| formula | space group | functional | interband ε2 (3 eV) | interband ε2 (5 eV) |
|---|---|---|---|---|
| La2NiSnN (lanthanum nickel tin nitride) | P2_1/m, monoclinic | DFT (r2SCAN) | 9.9 | 8.6 |
| MgZrSb2 (magnesium zirconium antimonide) | P-3m1, trigonal | r²SCAN+rVV10 | 10 | 13 |